compound; space group; functional; magnetisation [T]
Cs4KPu3O12; I4/m; r2SCAN+U; 0.16